First-principles data

Calculations on the neutral point defect Vac_As in Sb2AsS2 (space group C2/m) (30-atom host supercell, chemical potentials taken from the elemental phases) with rSCAN (remark: doubtful: it includes the strain energy of another functional's geometry) yield an energy of formation of 1.6 eV. Calculations on the (0 1 0) brookite TiO2 surface (space group Pbca) (13.9 Å thick film) with DFT (PBE) yield a conduction band minimum below the vacuum level of 5.5 eV. When TiO2 (rutile, P42/mnm) is measured, the electron affinity is 3.9 eV (approximate).